First-principles data

DFT-r2SCAN predicts that monoclinic RbKN2O6 (space group C2/c, No. 15) has a square root of the a-axis mean-square displacement of Rb at 298 K of 0.187 angstrom, an rms displacement of Rb along the b axis at 298 K of 0.178 angstrom, a 298 K rms displacement ⟨u_c²⟩^(1/2) of rubidium atoms of 0.191 angstrom, a square root of the a-axis mean-square displacement of K at 298 K of 0.181 angstrom, an rms displacement of K along the b axis at 298 K of 0.174 angstrom and a 298 K rms displacement ⟨u_c²⟩^(1/2) of potassium atoms of 0.171 angstrom.

r2SCAN+rVV10 and r2SCAN gives BaSr3Bi2O (space group I4mm) an elastic constant C11 of 81.6 GPa, an elastic constant C12 of 24.5 GPa, an elastic constant C13 of 20.9 GPa, an elastic constant C33 of 56.0 GPa, an elastic constant C44 of 21.1 GPa and an elastic constant C66 of 38.2 GPa.

DFT-r2SCAN predicts that Sr2CrN3 (space group P-1) (remark: without LO-TO splitting) has a highest phonon wavenumber at q = 0 (without LO–TO splitting) of 880 cm⁻¹.

DFT-r2SCAN gives rhombohedral Zn2CaTeO6 (space group R3, No. 146) (at 300 K) a lattice thermal conductivity of 2.1 W/(m K), a phonon thermal conductivity of the isotopically pure crystal of 2.1 W/(m K), a lattice thermal conductivity at a grain size of 100 nm of 1.7 W/(m K), a lattice thermal diffusivity (D_lat) of 0.77 mm²/s, a CV of 2.71 MJ/(m³ K) and a heat-capacity-weighted anharmonic linewidth (% of frequency) of 4.5.